At the PET-OMat-S (machine-learned potential) level, B3P2Sb [Imm2] shows a mean lattice thermal conductivity at 300 K of 128.3 W/(m K) and a mean lattice thermal conductivity at 300 K with a single isotope of each element of 142.1 W/(m K).